Simulation summary

Within r2SCAN+rVV10, Nb₂Te (P4/nmm, No. 129) is found to have a V/N of 22 Å^3/atom.
Within r2SCAN+rVV10, CsBrCl₂ (R3̄m, No. 166) is found to have a V/N of 32 Å^3/atom.
Within r2SCAN, GaCa₂SiC₆ (P3m1, No. 156) is found to have a V/N of 14 Å^3/atom.
Within r2SCAN, Sc₃YGe₂C (I4mm, No. 107) is found to have a V/N of 20 Å^3/atom.